{"formula": "complex of hydrogen with silicon-site nitrogen close to where Si₃N₄ meets (001)-oriented Si", "case": "4.3 Å on the silicon side of interface no. 1", "xc": "hybrid DFT (HSE06)", "remark": "one site in one model", "net spin magnetic moment in charge state +2 [μB]": 0.00}
{"formula": "amorphous In2O3", "case": "reaction In-O + H2 → In-H + H-O of one molecule with one In-O bond, at one 2.13 Å bond picked for a low transition state, with the attacked In bonded to 5 O, and the leaving O to 4 In at angles of 102°, 112° and 141° to the bond", "xc": "r²SCAN+rVV10", "remark": "a learned potential made the glass; other bonds change too; reducing the cations instead may be far more favourable; includes a lasting rearrangement of the glass", "zero-point vibrational energy (ZPVE) correction to the saddle-point energy relative to the free molecule and the gas-free glass [eV]": 0.15, "ZPE-corrected minus uncorrected reaction energy (both measured from the free gas and the empty glass) [eV]": 0.17}